First-principles data

r²SCAN run on orthorhombic Th2CoNiSi4 (space group Amm2, no. 38) finished: reflectance (450 nm) = 48 %, reflectance (550 nm) = 51 %, reflectance (633 nm) = 52 %, reflectance (650 nm) = 52 %
r²SCAN+rVV10 shifted to the HSE06 gap run on orthorhombic CH2O2·HF (space group Pnma, no. 62) finished: onset of direct absorption at 1 per μm = 7.74 eV, theoretical onset above band gap = 0.21 eV, onset of direct absorption at 10 per μm = 8.19 eV, direct absorption at 589 nm = 0.00 per μm, efficiency of an ideal solar cell 0.5 μm thick by direct absorption = 0.0 %
r²SCAN run on Ti4AuSnC2 (space group P-6m2) finished: mean interband ε2 from 800 to 2500 nm = 39
r²SCAN run on orthorhombic NiIrVS4 (space group Imma, no. 74) finished: quadrupole coupling size (V) = 3.77 MHz, highest NQR line (V) = 0.721 MHz